First-principles data

We ran transition-state theory on r2SCAN+rVV10 (no better than guessing on published processes) on the initial uptake of RuO4 after the inhibitor butyl(dimethylamino)dimethylsilane (100 Pa; a layer with a one-molecule gap in each cell wherever it stays) on TiN(100) (bare) versus OH-terminated a-SiO2 at 4.1 per nm² (gas-phase precursor at a pressure of 10 Pa) (remark: this method missed its lab check on sticking probabilities; first steps on ideal surfaces, not a film's selectivity; one patch of a glass that a learned potential made; the slab has a lower form; this approach missed its lab check on selectivity; uptake on SiO2 may be too high; uptake on TiN(100) may be too high) and found that its log₁₀ of the uptake-rate ratio of TiN(100) to SiO2 at 150 °C is 10.3, its log₁₀ of the uptake-rate ratio of TiN(100) to SiO2 at 250 °C is 9.0 and its log₁₀ of the uptake-rate ratio of TiN(100) to SiO2 at 350 °C is 8.4.